With DFT (PBE), we obtain for the (110) facet of RuFe (Pm3̄m, no. 221) (d_slab = 10.5 Å) a total magnetic moment per atom of 1.59 μB/atom.
Calculations on the (110) surface of Heusler Ni2MnSn (Fm-3m) (6.4 Å film) with DFT (PBE) yield a total magnetic moment per atom of 1.12 μB/atom.